Cu8Se3S3 [R-3m]
functional: r2SCAN meta-GGA
ε″ (interband, 3 eV): 5.0
ε″ (interband, 5 eV): 8.6